Simulation summary

Compound, System, Functional, Remark, Result
"the aqueous cleavage of the Zn-O bond of Zn(OH)(H2O)2-OZn(OH)(H2O)2 (a cluster model of an oxide of In, Ga, Zn or Sn, such as IGZO or ITO) by H3PO4", "3 further explicit waters, etchant at 1 mol/L, a path on which the metal first binds the new group", r2SCAN-D4/SMD//B3LYP-D4, "this method missed its lab check; the metal has fewer neighbors than in many solids, so may react far more easily than its film; the metal may hold too few waters; ωB97M-V's barriers on metals are below measured ones; forms with a further bridge, which can be much lower, were left out", "Gibbs energy barrier at 25 °C (largest rise from the reactants or any minimum reached first) 26.1 kJ/mol; log10 of the Eyring rate per bond in s⁻¹ (25 °C, 1 mol/L of etchant) 8.2"
SiO2 over Si3N4, N atom (bonded to 3 Si at 1.67 to 1.78 Å; 2.8 Å from the defect's centre; 6.5 Å into the amorphous Si3N4 from the interface) at an N vacancy (charge +1; 4.6 Å into the amorphous Si3N4 from the interface) in a stack, PBEsol ΔSCF on HSE06 geometries, atoms' shifts narrowly missed their lab check; one small model of the interface, core-level N 1s binding-energy shift (relative to the same atom without the defect) 0.14 eV; initial-state part of the N 1s shift (relative to the same atom without the defect) 0.21 eV; final-state (screening) part of the N 1s shift (relative to the same atom without the defect) -0.07 eV
ligand substitution [Ga(C2H3O2)(H2O)5]²⁺ + C2H3O2⁻ ⇄ [Ga(C2H3O2)2(H2O)4]⁺ + H2O in aqueous medium, "ligand, in any protonation state: acetate", ωB97M-V/SMD//B3LYP-D4 with 12 explicit outer waters, this method missed its lab check; the method's mean absolute error on like measurements is 1.8 log units; a structure keeps a stray imaginary mode, log10 of the binding constant at 25 °C 3.5; standard Gibbs energy of reaction at 25 °C -19.9 kJ/mol
single gas-phase pair of neutral Cu and W atoms, "head-on impact, CM-frame energies, lowest electronic state obtained", scalar-relativistic r2SCAN, not checked against measurements, distance of closest approach (at 300 eV) 0.860 Å; distance of closest approach (at 1000 eV) 0.650 Å; distance of closest approach (at 3000 eV) 0.4757 Å
aqueous-phase cleavage of the SiHF-Si backbond by HF on an edge of the H-capped Si10 cage model of Si(100), "microsolvated by 3 extra waters, 1 mol/L etchant, associative route", ωB97M-V/C-PCM//B3LYP-D4, this method missed its lab check, "Gibbs energy of the reactant complex relative to the separated reactants (25 °C) 32.1 kJ/mol; Gibbs energy of the first intermediate relative to the separated reactants (adduct, 25 °C) 39.8 kJ/mol; Gibbs energy of the second transition state relative to the separated reactants (Si-Si breaks, 25 °C) 95.6 kJ/mol; Gibbs energy of the second intermediate relative to the separated reactants (with the bond broken and a new group on the center, 25 °C) 70.7 kJ/mol; Gibbs energy of the product complex relative to the separated reactants (25 °C) -56.1 kJ/mol"
low-density a-InGaZnO4 (ρ = 4.75 g/cm³), "O atom (bonded to 1 In, 1 Ga and 1 Zn; 3.30 Å from the defect) at interstitial H (charge -1; as H on metal; nearest metals In at 1.8 Å, Ga at 2.7 Å, Zn at 2.8 Å, Ga at 3.1 Å and In at 3.3 Å)", r²SCAN, "not checked against measurements; a learned potential made the glass; usually not the lowest form at this charge; without the cell's charged background, about 0.2 eV higher per unit of positive charge; with the core hole its sign may differ", initial-state O 1s binding-energy shift (relative to its element's mean in the defect-free film) 0.17 eV; initial-state O 1s binding-energy shift (relative to the same atom without the defect) 0.02 eV
S substituting for one Si atom at a depth of 0.6 Å in Co/Si-terminated CoSi(100), S displaced from the lattice site after relaxation, BEEF-vdW on rescaled rev-vdW-DF2 geometries, the same calculation in rev-vdW-DF2 missed its lab check on pure metals; the clean slab may be magnetic, "substitution energy (S taken from gaseous H2S minus H2, Si returned to solid Si) 0.54 eV"
the gas-phase oxidative addition RhCl(CO) + N2H4 → Rh(NH2)2Cl(CO), -, ωB97X-D3(BJ), -, "transition-state entropy at 298 K and 1 bar (relative to the separated reactants, triplet path) -149.6 J/(mol K); zero-point contribution to the transition-state enthalpy (relative to the separated reactants, triplet path) -3.5 kJ/mol"
clean W(110) surface, "full inhibitor layer of hexamethyldisilazane (bound by SiMe3(NHSiMe3) → Si2C6H18N* + ½ H2), supercell area 1.48 nm², surface density 2.0 molecules per nm²", optB88-vdW//r2SCAN+rVV10, r2SCAN+rVV10 missed its lab check on layers' densities and losses; a molecule has in effect broken, mean reaction energy per molecule -1.24 eV
"aqueous conversion of [Pb(NO3)(H2O)4]⁺ (roughly square pyramidal, singlet, ligand bound by 1 O) to [Pb(NO3)(H2O)2]⁺ (pyramidal, with the ion at the apex, singlet, ligand bound by 2 O)", "balanced by liquid water; ligand, in any protonation state: nitrate", LC-ωPBE-D3(BJ)/SMD//B3LYP-D4 with no outer waters, not checked against measurements, standard Gibbs energy change at 25 °C -19.6 kJ/mol
the reaction CHC(C)O* → CCO* + CH* on Rh(211), -, harmonic transition-state theory on optB88-vdW//rev-vdW-DF2, the same calculation in rev-vdW-DF2 missed its lab check on barriers, "log10 of the forward rate constant in s⁻¹ (200 °C) 3.0; log10 of the forward rate constant in s⁻¹ (300 °C) 4.9; log10 of the forward rate constant in s⁻¹ (400 °C) 6.2; log10 of the backward rate constant in s⁻¹ (300 °C, per site at unit coverages) 0.8"
gas-phase reaction MoOCl4 + SiF(OH)(OSiH3)2 → MoO(OSiF(OSiH3)2)Cl3 + HCl, second reactant: a molecular model of a silanol beside a fluoride; surface modeled: silica, ωB97X-D3(BJ), -, Mo-Cl distance (reacting bond in the first reactant) 2.27 Å; Mo-Cl Mayer bond order (reacting bond in the first reactant) 1.09; Hirshfeld charge on the Mo in the first reactant 0.82 e; H-O distance (reacting bond in the second reactant) 0.96 Å; H-O Mayer bond order (reacting bond in the second reactant) 0.93
parallel-plate capacitor of wurtzite-type Al0.67Sc0.33N(0001) with both Ta(111) plates grounded, "8 cation planes thick, ordered alloy with zigzag chains of the rarer cation, bcc Ta strained to fit the film, single domain", TASK on r2SCAN+rVV10 geometries, the same calculation in HSE06 missed its lab check; the electrode is strained by up to 5.3%; an electrode reconstructed; an interface reacted, electron barrier (interface that the polarization points away from) 1.39 eV; electron barrier (interface that the polarization points toward) 0.89 eV; hole barrier (interface that the polarization points away from) 2.39 eV; hole barrier (interface that the polarization points toward) 2.89 eV
"SF4/α-cristobalite SiO2(101), surface groups: 2.4 OSiMe3 nm⁻² + 2.4 OH nm⁻²", "molecular adsorbate, areal density 0.61 nm⁻²", RPBE-D3//r2SCAN+rVV10, "not checked against measurements; distant slab atoms move, so it may depend on the cell's size; one of several forms of this termination; at best metastable, as a reacted form is lower in r2SCAN+rVV10", adsorption energy (negative if bound) -0.23 eV
amorphous oxide with a metal composition of In:Ga:Zn = 5:1:3, "O atom (neighbours Zn at 1.88 Å (which has 4 O), Zn at 1.91 Å (4 O), In at 2.07 Å (5 O); 3.73 Å from the defect) at an O vacancy (charge 0; the missing O was bonded to 3 In; nearest metals In at 2.0 Å, Zn at 2.2 Å, In at 2.4 Å, In at 2.5 Å and In at 2.9 Å)", r2SCAN with half a core hole, such values missed their lab check; a learned potential made the glass; the structure isn't a minimum in HSE06; it may ionize in a larger cell, shift of the onset of the O K-edge absorption (relative to the same atom without the defect) -0.44 eV; shift of the centroid of the O K-edge absorption (relative to the same atom without the defect) 0.06 eV
"P21/c HfO2 with 6.25% of the cations replaced by Y, charge-balanced by O vacancies at 1.56% site concentration", "in-plane cell vectors of the polar phase's (111) plane scaled by +3% biaxial strain, own orientation of lowest energy, one special quasi-random Hf30Y2O63 cell", r2SCAN+rVV10, -, mean Bader charge of Y 2.23 e; mean Bader charge of Hf 2.72 e; mean Bader charge of O -1.36 e